{"formula": "V3Nb2Al", "sg": "P4/mmm", "xc": "DFT-PBEsol", "minimum optical phonon frequency ω_min at the Γ point (imaginary modes negative) [1/cm]": 108.9}
{"formula": "Mg3Pt2", "sg": "P-3m1, trigonal", "xc": "DFT-PBEsol", "minimum optical phonon frequency ω_min at the Γ point (imaginary modes negative) [1/cm]": 88.72}
{"formula": "HfZrGe2As2", "sg": "P4mm", "xc": "PET-OMAD-S (machine-learned potential)", "minimum optical phonon frequency ω_min at the Γ point (imaginary modes negative) [1/cm]": 80.47}
{"formula": "Ag2Cu9Ni3Zn", "sg": "Cm, monoclinic", "xc": "PET-OMat-S (machine-learned potential)", "minimum optical phonon frequency ω_min at the Γ point (imaginary modes negative) [1/cm]": 56.61}
{"formula": "SrZnSn", "sg": "P-6m2", "xc": "MACE-MPA-0 (machine-learned potential)", "minimum optical phonon frequency ω_min at the Γ point (imaginary modes negative) [1/cm]": 71.75}
{"formula": "6H-Ba4O9Ta2", "sg": "P63/m, hexagonal", "case": "uniaxial [1-100] strain of +1.2%", "xc": "DFT-r2SCAN", "minimum optical phonon frequency ω_min at the Γ point (imaginary modes negative) [1/cm]": 37.99, "direction-averaged optical dielectric constant": 3.633, "zero-frequency electronic refractive index (directional average)": 1.906}
{"formula": "NiPdSiSr", "sg": "P-3m1, trigonal", "xc": "PET-OMat-S (machine-learned potential)", "minimum optical phonon frequency ω_min at the Γ point (imaginary modes negative) [1/cm]": 40.97}
{"formula": "C15 Ni2Sc", "xc": "DFT-r2SCAN", "minimum optical phonon frequency ω_min at the Γ point (imaginary modes negative) [1/cm]": 120.5}
{"formula": "ordered In0.5Ga0.5P0.75Sb0.25", "sg": "Cm, monoclinic", "xc": "SevenNet-0 (machine-learned potential)", "minimum optical phonon frequency ω_min at the Γ point (imaginary modes negative) [1/cm]": 36.10}
{"formula": "Y3Ga2PbGe", "sg": "Cm", "xc": "DFT-HSE06", "minimum optical phonon frequency ω_min at the Γ point (imaginary modes negative) [1/cm]": 40.56}
{"formula": "FePdNi", "sg": "Ama2", "xc": "PET-OMat-S (machine-learned potential)", "minimum optical phonon frequency ω_min at the Γ point (imaginary modes negative) [1/cm]": 85.45}
{"formula": "MgSeTe2Zn2", "sg": "P3m1, trigonal", "xc": "DFT-r2SCAN", "minimum optical phonon frequency ω_min at the Γ point (imaginary modes negative) [1/cm]": 40.46}
{"formula": "MgIr2Sn2", "sg": "P-3m1", "xc": "DFT-HSE06", "minimum optical phonon frequency ω_min at the Γ point (imaginary modes negative) [1/cm]": 81.58}
{"formula": "cubic O3SrTi", "sg": "Pm-3m, cubic", "case": "-1.2% (111) biaxial strain", "xc": "DFT-PBEsol", "remark": "doubtful", "minimum optical phonon frequency ω_min at the Γ point (imaginary modes negative) [1/cm]": -52.21}
{"formula": "VHf2Se6", "sg": "P-31m", "xc": "rVV10", "minimum optical phonon frequency ω_min at the Γ point (imaginary modes negative) [1/cm]": 57.04}
{"formula": "C4H11NO2Te", "sg": "Pmn21", "case": "at 6 GPa", "xc": "PET-OMAD-S+D3(BJ) (machine-learned potential)", "minimum optical phonon frequency ω_min at the Γ point (imaginary modes negative) [1/cm]": -72.48}
{"formula": "GeSi5", "sg": "P-3m1, trigonal", "case": "uniaxial [0001] strain of +1%", "xc": "GFN1-xTB (tight binding)", "minimum optical phonon frequency ω_min at the Γ point (imaginary modes negative) [1/cm]": 49.10}
{"formula": "Pt6SbSi", "sg": "P4/mmm, tetragonal", "xc": "MACE-MPA-0 (machine-learned potential)", "minimum optical phonon frequency ω_min at the Γ point (imaginary modes negative) [1/cm]": -127.9}
{"formula": "CoSbTi2", "sg": "P21/m, monoclinic", "xc": "PET-OMat-S (machine-learned potential)", "minimum optical phonon frequency ω_min at the Γ point (imaginary modes negative) [1/cm]": 98.23}
{"formula": "BaCd2P2", "sg": "P-3m1, trigonal", "case": "+3% (11-20) biaxial strain", "xc": "PET-OMAD-S (machine-learned potential)", "minimum optical phonon frequency ω_min at the Γ point (imaginary modes negative) [1/cm]": 62.90}
{"formula": "BaO9Ta7", "sg": "P4/mmm, tetragonal", "xc": "DFT-PBEsol", "minimum optical phonon frequency ω_min at the Γ point (imaginary modes negative) [1/cm]": 71.81}
{"formula": "CsBrF2", "sg": "R-3m", "xc": "DFT-PBEsol", "minimum optical phonon frequency ω_min at the Γ point (imaginary modes negative) [1/cm]": 49.56}
{"formula": "Cd2HgS2Se", "sg": "P3m1, trigonal", "xc": "MACE-MPA-0 (machine-learned potential)", "minimum optical phonon frequency ω_min at the Γ point (imaginary modes negative) [1/cm]": 25.14}
{"formula": "GaRhZr", "sg": "Pnma, orthorhombic", "xc": "DFT-HSE06", "minimum optical phonon frequency ω_min at the Γ point (imaginary modes negative) [1/cm]": 85.00}
{"formula": "Cu2Pd7", "sg": "C2/m, monoclinic", "xc": "MACE-MPA-0 (machine-learned potential)", "minimum optical phonon frequency ω_min at the Γ point (imaginary modes negative) [1/cm]": 94.80}
{"formula": "ordered Zr0.5Ti0.5PtSi", "sg": "R3m, rhombohedral", "xc": "SevenNet-0+D3(BJ) (machine-learned potential)", "minimum optical phonon frequency ω_min at the Γ point (imaginary modes negative) [1/cm]": 48.04}
{"formula": "C8H18N2O4", "sg": "C2/m, monoclinic", "case": "at 3 GPa", "xc": "r2SCAN+D3(BJ)", "minimum optical phonon frequency ω_min at the Γ point (imaginary modes negative) [1/cm]": -80.69}
{"formula": "Hf3N4Y", "sg": "P63/mmc, hexagonal", "xc": "PET-OMAD-S (machine-learned potential)", "minimum optical phonon frequency ω_min at the Γ point (imaginary modes negative) [1/cm]": 50.13}
{"formula": "Sc4PbAsTe2", "sg": "P2/m", "xc": "PET-OMat-S (machine-learned potential)", "minimum optical phonon frequency ω_min at the Γ point (imaginary modes negative) [1/cm]": 61.45}
{"formula": "AlCd2LiTe4", "sg": "I-42m, tetragonal", "xc": "DFT-PBEsol", "minimum optical phonon frequency ω_min at the Γ point (imaginary modes negative) [1/cm]": 40.57}
{"formula": "Fe2Y", "sg": "Fd-3m, cubic", "xc": "DFT-PBEsol", "minimum optical phonon frequency ω_min at the Γ point (imaginary modes negative) [1/cm]": 151.5}
{"formula": "CIn5N4", "sg": "I4/m, tetragonal", "xc": "PET-OMAD-S (machine-learned potential)", "minimum optical phonon frequency ω_min at the Γ point (imaginary modes negative) [1/cm]": 128.2}